Computed values

MgPtIn intermetallic in I4mm | PBEsol | heat of formation -0.53 eV atom⁻¹
Zr₂FeRuCo₈ intermetallic in P4̄m2 | MACE-MPA-0 (machine-learned potential) | ΔE_mix vs. F4̄3m ZrFeCo₄ and F4̄3m ZrRuCo₄ 5.724 meV atom⁻¹
lanthanum zinc nitride La₂ZnN₂ in I4/mmm, point defect C_N, 1/10 substitution | HSE12 (remark: doubtful: the cells may differ in a second way, such as a distortion that only some of them made, so their differences needn't come from the stated change) | density of states N(E) averaged over approximately E_F ± 0.4 eV 0.183 states/eV per atom
AgBi₃O₄Br₂ in Amm2, point defect Ge_Bi (site 2 of 3), 1/9 substitution | PBEsol (remark: doubtful: it relaxed to a cell whose proportions differ from the given one's by over 8%) | substitution energy E_sub 0.74 eV
GaAlAsSb in Pmc21 | r2SCAN | calculated direct band gap 0.520 eV
cesium strontium manganese bromide Cs₂SrMnBr₆ in P3̄m1, (101̄0) slab, thickness t = 13.3 Å | SOGGA | conduction band minimum below the vacuum level 2.78 eV
Cs2Hg3I8 in P1, Tl substituting for Cs, 1 in 4 | HSE12s | calculated width of the largest electronic gap close to E_F 2.747 eV | calculated electronic gap between occupied and empty levels 2.747 eV
Ti2Ru3Sb2 in R3m, (11-20) surface, 8.7 Å film | N12 (remark: doubtful: it includes the strain energy of another functional's geometry) | γ_surf 1.89 J/m^2